r²SCAN+rVV10 gives Ba1 Mg2 Sb2 (space group P-3m1) a bulk modulus B of 41 GPa.
hybrid DFT (HSE06) gives Ge1 Hg2 Te4 Zn1 (space group I-42m) a calculated direct band gap of 1.65 eV and a calculated band gap with SOC of 0.52 eV.
DFT (r2SCAN) predicts that Hf11Au6N6 (space group Pmmn) (remark: with spin-orbit coupling) has a decomposition energy (negative if stable) of 42 meV/atom.
DFT (r2SCAN) predicts that the (021) facet of Ge1 Sn2 Y1 (space group Cmcm) has a surface energy γ of 0.71 J m⁻².
r²SCAN+rVV10 gives the (10-12) facet of Li1 Ta1 Te2 (space group P6_3/mmc) a surface energy γ of 0.64 J m⁻².
DFT (r2SCAN) predicts that Al1 W3 (space group Pm-3n) has an atomic volume of 15.4 Å^3/atom.
DD-r²SCANH with spin-orbit coupling predicts that Be4 Se5 Zn1 (space group I-4) has a calculated band gap of 3.96 eV.
DFT-PBEsol predicts that N2 Ni1 O6 (space group P-1) has a calculated direct band gap of 1.19 eV.
DFT (r2SCAN) predicts that Cr1 Ni1 O4 (space group Cmcm) has a max. atomic moment of 1.57 Bohr magnetons, a J_s of 0.00 T and an E(lowest non-FM order) − E(FM) of -15 meV per magnetic atom.
DFT (r2SCAN) predicts that a C interstitial defect in Ni4 Sc1 Si1 (space group P-6m2) has an E_b of one added C atom of -1.04 eV, a ΔV_rel(C_i) of 11.6 Å3 and a C-induced change in net cell magnetic moment (one atom added) of 0.00 Bohr magnetons.
r²SCAN+rVV10 predicts that Ge4 Se3 Te1 (space group Pmn2_1) has an E_form of -0.13 eV per atom.
DFT (r2SCAN) gives Ni6IrCu (space group Cmmm) an E_form of 0.02 eV per atom.
r²SCAN+U predicts that the (010) facet of Al4 Ca7 Nd1 O24 Ta4 (space group P1) (remark: may be polar) has a surface energy γ of 1.36 J m⁻².
the study of doping limits (r²SCAN, against HSE06's band edges) predicts that O6 Sc1 Te1 Tl1 (space group P321) has a lowest Fermi level attainable by p-type doping, referenced to the VBM of 1.64 eV and an E_C − E_F at the n-type doping limit of -0.77 eV.
DFT (r2SCAN) predicts that Co1 Rh2 Ti1 (space group P4/mmm) has a crystal density of 9.59 g/cm3, a decomposition energy (negative if stable) of 49 meV/atom, an atomisation energy per atom of 5.61 eV per atom and a N(E_F) of 0.57 per eV per atom.
r²SCAN+rVV10 predicts that H6 K2 Ru1 (space group Fm-3m) has an atomic volume of 15.3 Å^3/atom.